Relaxed structures from a DFT study of a regular Si-Si bond near the interface of SiO2 on relaxed Si0.5Ge0.5(001)

They can include metastable forms and reference structures, such as a clean host or a free molecule. Learned potentials proposed many of the starting structures, and made any amorphous part.

A reaction's end (Ge47H6O73Si89), relaxed in r2SCAN:
215
Lattice="11.1006 0 0 0 11.1006 0 0.0499 0.6202 30.3851" pbc="T T T"
O 10.533 5.463 0.072
H 2.678 8.394 0.062
O 10.961 0.397 0.33
O 5.441 9.222 0.415
O 3.562 10.955 0.449
Ge 6.629 1.228 0.502
Si 4.359 4.843 0.483
Ge 1.632 7.391 0.53
Si 0.998 1.481 0.808
Si 9.909 10.338 0.83
Si 9.611 4.438 0.924
Si 6.989 6.527 0.868
H 6.018 5.433 1.276
Si 2.749 0.349 1.822
Ge 5.584 3.069 1.798
Si 5.871 8.376 1.752
Si 2.707 5.738 1.914
Si 8.208 0.23 2.049
Ge 0.091 8.649 1.961
Ge 11.013 3.016 2.139
Si 8.454 5.708 2.407
Ge 4.217 7.187 3.18
Ge 4.165 1.671 3.252
Si 6.988 9.807 3.332
Si 1.555 9.952 3.312
Si 1.415 4.396 3.386
Ge 9.592 1.596 3.476
Si 6.968 4.251 3.464
Ge 9.851 7.259 3.472
Ge 5.544 0.152 4.649
Ge 0.048 0.163 4.712
Si 2.811 3.02 4.717
Ge 5.535 5.725 4.694
Si 2.876 8.557 4.684
Ge 0.076 5.755 4.826
Si 8.383 8.577 4.795
Si 8.311 2.982 4.894
Ge 1.449 1.599 6.103
Si 4.15 4.376 6.126
Ge 6.996 7.114 6.104
Ge 1.521 7.169 6.141
Si 4.172 9.921 6.102
Ge 6.951 1.514 6.157
Si 9.72 4.38 6.176
Si 9.749 9.925 6.156
Si 2.8 0.164 7.494
Si 8.365 0.155 7.533
Ge 0.047 3.003 7.519
Ge 5.562 2.99 7.51
Si 2.817 5.724 7.533
Si 8.34 5.722 7.532
Ge 0.059 8.554 7.53
Ge 5.593 8.563 7.486
Ge 4.148 1.575 8.902
Ge 9.729 1.576 8.904
Si 6.994 4.34 8.908
Si 1.447 4.362 8.908
Ge 4.185 7.141 8.893
Ge 9.712 7.131 8.904
Si 1.462 9.916 8.92
Si 6.999 9.902 8.902
Si 2.803 3 10.285
Si 8.372 2.982 10.283
Ge 5.577 5.711 10.283
Ge 11.112 5.691 10.29
Si 2.82 8.532 10.292
Si 8.335 8.541 10.279
Ge 0.045 11.269 10.312
Ge 5.592 11.271 10.29
Si 9.697 9.89 11.646
Ge 1.464 1.61 11.706
Ge 7.018 1.593 11.694
Si 9.711 4.323 11.691
Si 4.159 4.355 11.669
Ge 1.449 7.089 11.666
Ge 6.982 7.125 11.681
Si 4.188 9.895 11.666
Si 8.328 5.684 13.039
Ge 11.08 8.49 12.993
Si 2.857 11.273 13.037
Ge 0.041 3.015 13.121
Ge 5.61 3.058 13.06
Si 2.779 5.655 13.084
Ge 5.551 8.518 13.088
Si 8.377 11.248 13.062
Si 1.401 9.889 14.272
Ge 4.269 1.588 14.427
Ge 9.722 7.012 14.419
Si 7.038 9.848 14.423
Ge 9.713 1.583 14.475
Si 6.948 4.454 14.514
Ge 4.083 7.096 14.468
Si 1.462 4.327 14.573
Si 2.63 8.522 15.73
Si 8.326 3.036 15.806
Si 8.392 8.461 15.781
Ge 0.084 11.217 15.773
Ge 5.72 11.242 15.814
Si 2.83 2.866 15.898
Ge 0.06 5.745 15.974
Ge 5.516 5.838 15.963
Ge 3.755 10.254 16.865
Si 2.012 0.843 16.97
Si 10.197 9.41 16.962
Si 0.84 7.759 17.099
Si 7.136 1.56 17.155
Si 4.222 4.259 17.248
Ge 9.822 4.155 17.33
Si 6.957 7.304 17.273
H 10.814 3.083 17.804
O 8.362 0.923 18.08
O 7.622 6.176 18.236
O 6.385 8.447 18.32
H 3.945 9.875 18.326
Si 5.493 2.626 18.407
O 3.266 5.064 18.367
O 9.803 9.844 18.509
O 1.823 0.727 18.631
O 4.32 1.552 18.827
O 1.056 7.654 18.75
Si 8.796 5.446 19.07
Si 8.907 10.998 19.204
O 0.861 5.181 19.524
Si 2.878 1.536 19.558
O 2.205 2.986 19.622
Si 2.343 4.567 19.607
O 9.822 6.603 19.59
O 6.188 3.085 19.8
Si 0.321 6.68 19.815
Si 6.554 9.081 19.802
O 7.586 10.317 19.856
O 9.832 0.666 20.309
O 5.105 9.603 20.338
O 8.112 4.759 20.381
Si 6.671 4.186 20.86
O 5.548 5.349 20.896
O 7.066 7.957 20.875
O 3.139 1 21.046
O 2.955 4.976 21.037
O 3.885 7.388 21.064
O 0.647 7.122 21.329
Si 4.175 5.875 21.549
Si 4.301 8.872 21.549
Si 10.389 11.383 21.789
O 2.986 9.68 21.992
O 9.871 9.872 22.013
O 0.891 11.369 22.039
Si 2.489 11.21 22.215
O 6.796 3.438 22.276
Si 6.816 7.933 22.479
O 5.388 8.677 22.761
O 9.745 1.267 22.886
Si 0.488 6.861 22.91
O 6.816 6.421 23.034
O 4.185 5.77 23.163
O 10.928 5.428 23.256
O 7.974 8.663 23.293
Si 9.511 9.088 23.366
O 1.914 6.974 23.643
O 10.587 7.928 23.566
O 3.053 0.562 23.66
Si 6.478 3.009 23.796
O 5.074 2.233 23.939
Si 9.194 1.948 24.237
O 9.659 3.468 24.221
O 7.582 1.932 24.271
Si 3.173 6.255 24.331
Si 10.033 4.98 24.527
Si 7.105 5.886 24.54
Si 3.992 1.33 24.732
O 6.522 4.379 24.679
O 8.703 5.874 24.727
O 9.575 10.012 24.653
O 2.771 4.956 25.188
O 3.877 7.347 25.288
O 3.036 2.356 25.531
O 9.739 1.261 25.598
O 6.451 6.918 25.616
O 4.684 11.43 25.821
O 10.862 5.09 25.901
Si 10.116 10.822 25.899
O 0.622 10.664 26.043
Si 3.163 3.796 26.229
Si 5.103 7.491 26.326
O 4.651 4.013 26.842
O 5.163 9.029 26.838
Si 4.467 10.479 27.132
O 9.433 10.229 27.244
O 2.871 10.298 27.336
Si 1.401 10.922 27.444
O 2.176 3.85 27.483
Si 10.613 5.076 27.492
O 4.839 6.528 27.618
O 1.331 1.395 27.741
O 9.1 5.546 27.856
O 10.831 3.573 28.093
Si 5.116 4.967 28.056
O 0.58 6.131 28.124
Si 1.191 2.889 28.308
O 6.688 4.728 28.32
O 5.018 11.117 28.531
Si 10.117 9.703 28.614
O 0.583 10.157 28.613
O 10.15 8.107 28.803
Si 7.978 5.411 29.014
H 4.57 7.148 29.299
O 4.28 4.663 29.413
Si 0.176 7.075 29.389
H 7.445 2.29 29.647
O 7.504 6.833 29.683
O 9.3 10.356 29.839
O 1.601 2.877 29.862
O 8.569 4.468 30.21
Si 5.078 11.28 30.172
O 4.678 7.024 30.255

A reaction's end (Ge47H6O73Si89), relaxed in r2SCAN:
215
Lattice="11.1006 0 0 0 11.1006 0 0.0499 0.6202 30.3851" pbc="T T T"
O 10.51 5.527 0.141
H 2.469 8.648 0.256
O 10.939 0.37 0.355
O 5.403 9.228 0.446
Ge 6.635 1.216 0.547
O 3.546 10.985 0.458
Ge 1.633 7.424 0.576
Si 4.692 4.841 0.681
Si 0.957 1.479 0.805
Si 6.626 6.306 0.763
Si 9.893 10.301 0.844
Si 9.561 4.461 0.916
Si 2.699 0.331 1.832
Si 5.88 8.323 1.756
Ge 5.581 2.973 1.92
Si 2.842 5.792 1.873
Ge 0.006 8.576 1.998
Si 8.212 0.206 2.072
Ge 10.992 3.047 2.127
Si 8.212 5.651 2.326
Ge 4.232 7.206 3.242
Ge 4.107 1.606 3.301
Si 1.462 4.42 3.314
Si 6.978 9.777 3.335
Si 1.497 9.91 3.31
Ge 9.682 7.186 3.414
Ge 9.596 1.6 3.479
Si 6.924 4.182 3.546
Ge 0.03 0.148 4.717
Ge 5.514 0.103 4.662
Si 2.777 3.017 4.718
Ge 0.025 5.733 4.737
Ge 5.509 5.698 4.743
Si 2.841 8.553 4.702
Si 8.341 8.545 4.814
Si 8.313 2.944 4.934
Ge 1.422 1.59 6.109
Si 4.112 4.352 6.148
Ge 1.456 7.143 6.105
Ge 6.967 7.096 6.137
Si 4.143 9.898 6.128
Ge 6.925 1.477 6.165
Si 9.724 4.366 6.17
Si 9.723 9.904 6.152
Si 2.779 0.16 7.502
Ge 0.027 2.988 7.531
Ge 5.541 2.968 7.516
Si 2.761 5.71 7.523
Si 8.336 5.705 7.534
Ge 0.035 8.538 7.526
Ge 5.56 8.54 7.511
Si 8.339 11.225 7.54
Ge 4.129 1.561 8.914
Ge 9.703 1.558 8.904
Si 1.422 4.347 8.919
Si 6.98 4.323 8.904
Ge 4.14 7.118 8.892
Ge 9.695 7.119 8.911
Si 1.44 9.902 8.918
Si 6.974 9.881 8.915
Si 2.787 2.99 10.292
Si 8.353 2.968 10.286
Ge 5.553 5.694 10.274
Ge 11.093 5.681 10.299
Si 2.796 8.521 10.296
Si 8.317 8.525 10.287
Ge 0.025 11.256 10.311
Ge 5.575 11.259 10.3
Si 9.679 9.88 11.649
Ge 1.447 1.597 11.706
Ge 7.001 1.585 11.7
Si 4.145 4.343 11.673
Si 9.693 4.311 11.694
Ge 1.431 7.08 11.672
Ge 6.958 7.109 11.677
Si 4.169 9.882 11.67
Si 8.309 5.674 13.037
Ge 11.066 8.485 12.996
Si 2.842 11.265 13.039
Ge 0.029 3.006 13.122
Ge 5.595 3.05 13.066
Si 2.768 5.648 13.086
Ge 5.537 8.509 13.089
Si 8.364 11.243 13.065
Si 1.387 9.885 14.274
Ge 4.257 1.58 14.433
Ge 9.707 7.005 14.414
Si 7.025 9.844 14.422
Ge 9.702 1.577 14.478
Si 6.934 4.448 14.515
Ge 4.071 7.088 14.47
Si 1.452 4.319 14.574
Si 2.621 8.519 15.727
Si 8.318 3.035 15.805
Si 8.387 8.463 15.773
Ge 0.076 11.216 15.779
Ge 5.713 11.238 15.822
Si 2.823 2.862 15.904
Ge 0.049 5.743 15.967
Ge 5.51 5.837 15.964
Ge 3.744 10.25 16.867
Si 2.004 0.841 16.979
Si 10.189 9.409 16.964
Si 0.833 7.756 17.092
Si 7.138 1.559 17.159
Si 4.222 4.256 17.25
Ge 9.81 4.162 17.327
Si 6.95 7.317 17.261
H 10.798 3.091 17.81
O 8.373 0.932 18.08
O 7.62 6.207 18.238
O 6.372 8.477 18.286
H 3.927 9.865 18.328
Si 5.496 2.624 18.412
O 3.265 5.062 18.366
O 9.799 9.844 18.512
O 1.823 0.726 18.643
O 1.058 7.648 18.741
O 4.322 1.547 18.817
Si 8.791 5.462 19.063
Si 8.911 11.005 19.207
O 0.856 5.174 19.511
Si 2.887 1.535 19.562
O 2.214 2.986 19.63
Si 2.34 4.567 19.604
O 9.825 6.606 19.596
O 6.182 3.078 19.813
Si 0.326 6.676 19.808
Si 6.546 9.098 19.773
O 7.581 10.332 19.849
O 9.839 0.668 20.316
O 5.101 9.613 20.327
O 8.104 4.767 20.367
O 7.067 7.955 20.817
Si 6.664 4.201 20.852
O 5.533 5.358 20.861
O 3.167 1.007 21.049
O 2.942 4.994 21.033
O 3.876 7.404 21.068
O 0.675 7.117 21.317
Si 4.172 5.885 21.535
Si 4.312 8.883 21.549
Si 10.412 11.395 21.794
O 3.014 9.704 22.025
O 9.937 9.871 22.012
O 0.915 11.411 22.046
Si 2.513 11.237 22.23
O 6.797 3.479 22.281
Si 6.846 7.925 22.423
O 5.423 8.668 22.736
O 9.743 1.262 22.894
Si 0.529 6.851 22.898
O 6.872 6.405 22.958
O 4.207 5.761 23.148
O 10.995 5.407 23.243
O 8.01 8.656 23.222
Si 9.544 9.07 23.345
O 1.95 6.984 23.637
O 10.61 7.902 23.553
O 3.07 0.606 23.674
Si 6.491 3.061 23.806
O 5.102 2.263 23.953
O 7.621 2.02 24.287
Si 9.23 1.955 24.256
O 9.8 3.439 24.289
Si 3.223 6.285 24.325
Si 10.108 4.978 24.527
Si 7.158 5.915 24.48
Si 4.005 1.38 24.746
O 6.509 4.44 24.682
O 8.75 5.837 24.67
O 9.573 9.967 24.652
O 3.953 7.414 25.216
O 2.848 5.029 25.253
O 3.056 2.42 25.531
O 6.553 7.037 25.492
O 9.726 1.217 25.606
O 4.692 11.487 25.846
O 10.925 5.183 25.901
Si 10.111 10.781 25.896
O 0.62 10.629 26.034
Si 5.2 7.558 26.226
Si 3.186 3.837 26.278
O 5.205 9.077 26.802
O 4.646 3.999 26.957
Si 4.475 10.505 27.133
O 9.429 10.197 27.243
O 2.878 10.319 27.324
Si 1.399 10.926 27.427
O 2.167 3.871 27.505
Si 10.653 5.119 27.489
O 5.004 6.544 27.483
O 1.315 1.408 27.685
O 9.148 5.626 27.83
O 10.817 3.591 28.048
Si 5.227 5.025 28.054
O 6.789 4.662 28.2
O 0.618 6.125 28.197
Si 1.165 2.889 28.285
Si 10.122 9.705 28.62
O 0.582 10.187 28.613
O 5.015 11.105 28.558
H 4.451 7.453 28.766
O 10.177 8.113 28.817
Si 8.007 5.407 28.953
Si 0.193 7.092 29.437
O 4.498 4.961 29.495
O 7.401 6.778 29.626
O 4.086 7.803 29.593
H 7.417 2.337 29.696
O 1.559 2.844 29.843
H 4.575 8.61 29.804
O 9.289 10.354 29.836
O 8.617 4.461 30.134
Si 5.066 11.305 30.198

A reaction's end (Ge47H6O73Si89), relaxed in r2SCAN:
215
Lattice="11.1006 0 0 0 11.1006 0 0.0499 0.6202 30.3851" pbc="T T T"
H 2.721 8.382 -0.001
O 10.52 5.526 0.119
O 3.409 0.184 0.278
O 10.886 0.418 0.326
Si 6.65 6.801 0.417
Ge 6.645 1.175 0.516
Ge 1.68 7.377 0.473
Si 4.428 4.523 0.731
Si 0.87 1.553 0.814
Si 9.905 10.295 0.822
Si 9.511 4.518 0.905
H 5.69 5.428 0.919
O 5.024 9.543 0.923
Si 2.656 0.415 1.768
Si 2.787 5.779 1.895
Si 5.841 8.492 1.874
Ge 0.087 8.591 1.93
Ge 5.603 2.867 1.956
Si 8.214 0.183 2.067
Ge 10.913 3.1 2.145
Si 8.098 5.798 2.144
Ge 4.251 7.179 3.244
Ge 4.089 1.57 3.321
Si 1.419 4.415 3.337
Ge 9.679 7.192 3.32
Si 1.537 9.932 3.26
Si 7 9.83 3.433
Ge 9.572 1.601 3.474
Si 6.928 4.274 3.454
Ge 5.51 0.127 4.717
Ge 0.038 0.151 4.685
Si 2.774 3.022 4.716
Ge 5.505 5.693 4.743
Ge 11.092 5.76 4.722
Si 2.848 8.559 4.675
Si 8.394 8.548 4.803
Si 8.284 2.995 4.875
Ge 1.42 1.588 6.098
Si 4.11 4.357 6.15
Ge 6.984 7.102 6.114
Ge 1.442 7.167 6.083
Si 4.138 9.889 6.134
Si 9.745 9.916 6.149
Ge 6.917 1.541 6.161
Si 9.705 4.378 6.15
Si 2.774 0.159 7.501
Si 8.34 0.154 7.511
Ge 0.018 2.996 7.509
Ge 5.531 2.99 7.535
Si 2.75 5.727 7.503
Si 8.33 5.711 7.53
Ge 5.572 8.539 7.501
Ge 0.043 8.553 7.531
Ge 4.124 1.564 8.914
Ge 9.701 1.569 8.895
Si 6.976 4.339 8.913
Si 1.415 4.357 8.901
Ge 4.141 7.123 8.881
Ge 9.694 7.127 8.904
Si 1.442 9.909 8.927
Si 6.98 9.9 8.894
Si 2.779 2.999 10.282
Si 8.351 2.974 10.284
Ge 5.545 5.705 10.278
Ge 11.091 5.687 10.292
Si 2.801 8.526 10.294
Si 8.316 8.54 10.275
Ge 0.02 11.266 10.309
Ge 5.576 11.263 10.294
Si 9.677 9.886 11.647
Ge 1.443 1.607 11.702
Ge 7.001 1.588 11.699
Si 4.139 4.346 11.672
Si 9.692 4.317 11.691
Ge 1.431 7.083 11.67
Ge 6.956 7.123 11.671
Si 4.173 9.886 11.668
Si 8.305 5.681 13.031
Ge 11.065 8.49 12.994
Si 2.842 11.272 13.032
Ge 0.026 3.011 13.122
Ge 5.592 3.053 13.065
Si 2.766 5.65 13.088
Ge 5.537 8.514 13.091
Si 8.362 11.245 13.068
Si 1.389 9.891 14.271
Ge 4.255 1.581 14.433
Ge 9.703 7.007 14.413
Si 7.023 9.844 14.427
Ge 9.702 1.579 14.481
Si 6.934 4.453 14.515
Ge 4.073 7.089 14.472
Si 1.45 4.32 14.577
Si 2.622 8.523 15.724
Si 8.315 3.036 15.809
Si 8.381 8.458 15.78
Ge 0.08 11.219 15.781
Ge 5.71 11.238 15.823
Si 2.821 2.861 15.908
Ge 0.045 5.742 15.966
Ge 5.51 5.837 15.971
Ge 3.744 10.249 16.875
Si 2.006 0.841 16.992
Si 10.189 9.407 16.956
Si 0.831 7.756 17.082
Si 7.137 1.555 17.162
Ge 9.812 4.158 17.332
Si 4.223 4.251 17.254
Si 6.954 7.308 17.282
H 10.806 3.087 17.803
O 8.374 0.925 18.081
O 7.621 6.186 18.249
O 6.387 8.459 18.325
H 3.935 9.857 18.334
Si 5.496 2.618 18.419
O 3.27 5.059 18.372
O 9.799 9.835 18.506
O 1.825 0.73 18.656
O 1.057 7.65 18.731
O 4.324 1.545 18.845
Si 8.796 5.45 19.077
Si 8.919 10.998 19.205
O 0.863 5.179 19.519
Si 2.885 1.537 19.583
O 2.217 2.99 19.647
Si 2.347 4.571 19.614
O 9.827 6.603 19.599
O 6.195 3.08 19.81
Si 0.329 6.682 19.804
Si 6.562 9.094 19.806
O 7.593 10.331 19.861
O 9.86 0.655 20.306
O 8.114 4.76 20.389
O 5.116 9.614 20.351
Si 6.674 4.187 20.866
O 5.548 5.348 20.888
O 7.084 7.97 20.873
O 2.952 5.003 21.039
O 3.151 1.01 21.075
O 3.906 7.403 21.096
O 0.682 7.142 21.307
Si 4.186 5.881 21.555
Si 4.325 8.888 21.574
Si 10.411 11.375 21.79
O 3.017 9.697 22.034
O 9.904 9.86 22.007
O 0.91 11.376 22.071
O 6.791 3.446 22.288
Si 2.51 11.225 22.254
Si 6.845 7.942 22.478
O 5.426 8.695 22.774
O 9.74 1.253 22.877
Si 0.523 6.856 22.883
O 6.836 6.422 23.015
O 10.961 5.416 23.193
O 4.204 5.749 23.168
O 8.01 8.658 23.296
Si 9.549 9.076 23.363
O 1.941 6.968 23.632
O 10.616 7.906 23.554
O 3.071 0.58 23.703
Si 6.494 3.022 23.814
O 5.103 2.228 23.981
Si 9.224 1.948 24.234
O 9.729 3.454 24.215
O 7.614 1.963 24.287
Si 3.205 6.269 24.332
Si 10.082 4.979 24.479
Si 7.139 5.892 24.519
O 6.53 4.397 24.691
O 8.739 5.854 24.676
O 9.64 9.995 24.651
Si 4.004 1.353 24.781
O 2.812 5.006 25.242
O 3.925 7.386 25.247
O 3.056 2.409 25.548
O 9.767 1.25 25.589
O 6.507 6.95 25.583
O 10.936 5.136 25.836
Si 10.154 10.818 25.9
O 4.675 11.479 25.91
O 0.659 10.677 26.072
Si 3.178 3.833 26.277
Si 5.155 7.531 26.278
O 5.217 9.061 26.803
O 4.645 4.044 26.938
O 9.456 10.228 27.238
Si 4.483 10.469 27.186
Si 10.638 5.042 27.417
O 2.889 10.253 27.375
O 2.185 3.869 27.524
Si 1.435 10.916 27.478
O 4.894 6.584 27.583
O 9.117 5.51 27.725
O 1.425 1.39 27.777
O 10.817 3.51 27.952
Si 5.142 5.05 28.092
O 0.582 6.048 28.152
Si 1.178 2.887 28.296
O 6.701 4.742 28.317
Si 10.134 9.688 28.604
O 0.588 10.184 28.645
O 5.024 11.02 28.631
O 10.213 8.09 28.734
Si 8.036 5.42 28.922
H 5.241 7.522 29.015
Si 0.193 7.044 29.377
O 4.341 4.903 29.496
O 7.651 6.878 29.525
H 7.423 2.372 29.699
O 9.291 10.301 29.834
O 1.474 2.953 29.872
O 5.383 7.899 29.896
O 8.633 4.463 30.099
Si 4.952 11.371 30.244

A reaction's end (Ge47H6O73Si89), relaxed in r2SCAN:
215
Lattice="11.1006 0 0 0 11.1006 0 0.0499 0.6202 30.3851" pbc="T T T"
O 10.508 5.526 0.14
H 2.469 8.646 0.256
O 10.94 0.37 0.355
O 5.404 9.228 0.446
Ge 6.636 1.216 0.547
O 3.547 10.985 0.459
Ge 1.632 7.422 0.576
Si 4.692 4.841 0.681
Si 0.958 1.479 0.805
Si 6.626 6.305 0.763
Si 9.893 10.301 0.844
Si 9.561 4.46 0.916
Si 2.699 0.331 1.832
Si 5.882 8.323 1.755
Ge 5.581 2.973 1.919
Si 2.842 5.792 1.873
Ge 0.007 8.577 1.998
Si 8.213 0.207 2.072
Ge 10.993 3.046 2.126
Si 8.213 5.65 2.326
Ge 4.233 7.206 3.241
Ge 4.108 1.607 3.301
Si 1.463 4.42 3.314
Si 6.979 9.777 3.335
Si 1.498 9.91 3.31
Ge 9.683 7.185 3.413
Ge 9.597 1.599 3.479
Si 6.924 4.182 3.546
Ge 0.031 0.148 4.717
Ge 5.515 0.104 4.662
Si 2.777 3.017 4.718
Ge 0.026 5.733 4.737
Ge 5.51 5.698 4.743
Si 2.842 8.553 4.702
Si 8.342 8.544 4.813
Si 8.314 2.944 4.934
Ge 1.423 1.59 6.109
Si 4.113 4.353 6.148
Ge 1.457 7.143 6.105
Ge 6.968 7.096 6.137
Si 4.144 9.898 6.128
Ge 6.926 1.477 6.165
Si 9.725 4.366 6.17
Si 9.724 9.904 6.152
Si 2.78 0.16 7.502
Ge 0.028 2.987 7.531
Ge 5.542 2.968 7.516
Si 2.762 5.71 7.523
Si 8.337 5.705 7.534
Ge 0.036 8.538 7.526
Ge 5.561 8.54 7.511
Si 8.34 11.225 7.54
Ge 4.13 1.561 8.914
Ge 9.703 1.558 8.904
Si 1.422 4.347 8.919
Si 6.981 4.323 8.904
Ge 4.141 7.118 8.892
Ge 9.696 7.119 8.911
Si 1.441 9.902 8.918
Si 6.975 9.881 8.915
Si 2.788 2.99 10.292
Si 8.353 2.968 10.286
Ge 5.553 5.694 10.274
Ge 11.094 5.681 10.299
Si 2.796 8.521 10.296
Si 8.318 8.525 10.287
Ge 0.025 11.256 10.311
Ge 5.575 11.259 10.3
Si 9.68 9.88 11.649
Ge 1.447 1.597 11.706
Ge 7.002 1.585 11.7
Si 4.145 4.343 11.673
Si 9.693 4.311 11.694
Ge 1.431 7.08 11.673
Ge 6.958 7.109 11.677
Si 4.169 9.882 11.67
Si 8.309 5.674 13.037
Ge 11.066 8.485 12.996
Si 2.843 11.265 13.039
Ge 0.029 3.006 13.122
Ge 5.595 3.05 13.066
Si 2.768 5.648 13.086
Ge 5.537 8.509 13.089
Si 8.364 11.244 13.065
Si 1.387 9.885 14.275
Ge 4.257 1.58 14.433
Ge 9.707 7.005 14.414
Si 7.025 9.844 14.422
Ge 9.702 1.577 14.479
Si 6.934 4.448 14.515
Ge 4.071 7.089 14.47
Si 1.452 4.32 14.575
Si 2.621 8.519 15.727
Si 8.317 3.035 15.806
Si 8.387 8.463 15.773
Ge 0.076 11.216 15.779
Ge 5.712 11.238 15.822
Si 2.822 2.863 15.904
Ge 0.049 5.743 15.967
Ge 5.509 5.837 15.964
Ge 3.744 10.25 16.867
Si 2.004 0.841 16.98
Si 10.188 9.409 16.964
Si 0.832 7.756 17.092
Si 7.137 1.559 17.159
Ge 9.809 4.163 17.327
Si 4.221 4.257 17.25
Si 6.949 7.318 17.261
H 10.797 3.092 17.81
O 8.373 0.932 18.08
O 7.62 6.208 18.238
O 6.371 8.478 18.286
H 3.926 9.866 18.328
Si 5.495 2.624 18.412
O 3.264 5.063 18.366
O 9.798 9.844 18.512
O 1.822 0.727 18.643
O 1.058 7.649 18.741
O 4.32 1.547 18.818
Si 8.79 5.463 19.063
Si 8.91 11.005 19.207
O 0.854 5.174 19.512
Si 2.885 1.535 19.562
O 2.213 2.986 19.631
Si 2.339 4.567 19.604
O 9.825 6.607 19.596
O 6.182 3.078 19.813
Si 0.325 6.677 19.809
Si 6.544 9.099 19.773
O 7.58 10.333 19.849
O 9.838 0.668 20.316
O 5.1 9.613 20.328
O 8.102 4.768 20.367
O 7.066 7.956 20.817
Si 6.663 4.201 20.852
O 5.532 5.358 20.861
O 3.166 1.007 21.049
O 2.94 4.994 21.034
O 3.875 7.404 21.069
O 0.675 7.119 21.317
Si 4.171 5.885 21.536
Si 4.311 8.883 21.549
Si 10.411 11.395 21.794
O 3.013 9.704 22.025
O 9.937 9.87 22.011
O 0.914 11.411 22.047
Si 2.512 11.237 22.231
O 6.797 3.479 22.28
Si 6.845 7.925 22.422
O 5.423 8.667 22.736
O 9.74 1.259 22.894
Si 0.529 6.852 22.898
O 6.871 6.404 22.957
O 4.206 5.761 23.148
O 10.995 5.408 23.243
O 8.009 8.656 23.222
Si 9.543 9.07 23.345
O 1.95 6.986 23.638
O 10.61 7.902 23.554
O 3.069 0.606 23.674
Si 6.49 3.062 23.805
O 5.102 2.262 23.952
O 7.621 2.022 24.289
Si 9.23 1.955 24.256
O 9.803 3.438 24.287
Si 3.222 6.285 24.325
Si 10.108 4.977 24.526
Si 7.157 5.915 24.479
Si 4.005 1.38 24.746
O 6.507 4.441 24.681
O 8.749 5.834 24.668
O 9.572 9.967 24.652
O 3.952 7.413 25.218
O 2.845 5.03 25.253
O 3.056 2.421 25.531
O 6.553 7.038 25.491
O 9.726 1.217 25.606
O 4.693 11.487 25.846
O 10.924 5.183 25.9
Si 10.111 10.781 25.896
O 0.619 10.629 26.033
Si 5.201 7.558 26.225
Si 3.185 3.837 26.277
O 5.206 9.078 26.8
O 4.645 4.002 26.955
Si 4.475 10.505 27.132
O 9.429 10.196 27.242
O 2.878 10.319 27.322
Si 1.399 10.925 27.426
O 2.166 3.871 27.505
Si 10.653 5.118 27.488
O 5.009 6.545 27.485
O 1.315 1.407 27.684
O 9.147 5.624 27.829
O 10.817 3.59 28.047
Si 5.228 5.026 28.054
O 6.788 4.66 28.201
O 0.617 6.123 28.197
Si 1.165 2.888 28.284
Si 10.122 9.705 28.619
O 0.582 10.186 28.611
O 5.014 11.104 28.558
H 4.461 7.458 28.769
O 10.177 8.113 28.816
Si 8.007 5.405 28.953
Si 0.192 7.092 29.436
O 4.498 4.961 29.494
O 7.4 6.776 29.626
O 4.09 7.803 29.594
H 7.418 2.336 29.695
O 1.56 2.844 29.842
H 4.572 8.614 29.808
O 9.289 10.354 29.835
O 8.616 4.46 30.135
Si 5.067 11.305 30.198
